Simulation summary

At the r2SCAN+D3(BJ) level, Te3P4 (#166) shows an enthalpy of formation of 0.24 eV per atom. At the r²SCAN level, Cr3CP (#63) (FM) (remark: doubtful: it relaxed to a cell whose proportions differ from the given one's by over 8%) shows a mean atomic volume of 11.0 A^3/atom. According to WC, Ga2AlP3 (Cm) (at 4 GPa) has a mean atomic volume of 19.7 A^3/atom. At the EV93 level, LiCs2NF6 (#225) (at 3 GPa) shows a conduction-band effective mass of 1.99 m_e. At the r2SCAN+SOC level, carbon disulphide (CS2) (#136) (at 3 GPa) shows a theoretical minimum direct energy gap of 2.597 eV. At the HSE06@PBE level, potassium peroxide (KO) (#194) shows a theoretical minimum direct energy gap of 4.277 eV. At the PBEsol level, BaIrGeO6 (P312) (+1% biaxial strain in the (0001) plane) (remark: doubtful) shows a strain energy of 2.086 meV/atom and a mean in-plane stress (negative in compression) of 2.512 GPa. At the PBEsol level, Ni2Au3Sr (#191) shows a theoretical band gap Eg of 0.00 eV. According to PBEsol, CrWMn2Rh12 (I4/mmm) has an electronic density of states near the Fermi level (within about 0.4 eV) of 0.929 states/eV per atom, a spin polarization around the Fermi energy of 30.81 % and a maximum local spin moment of 3.101 μ_B. At the PBEsol level, Ni3TaGe2 (#194) shows an enthalpy of formation of -0.39 eV per atom. According to GW (G₀W₀@LDA), cubic cesium lead trichloride (#221) ((001) in-plane biaxial strain of -3%) has a theoretical minimum direct energy gap of 2.597 eV. At the PBEsol level, InLi2AsI6 (#148) shows a conduction-band effective mass of 0.42 m_e.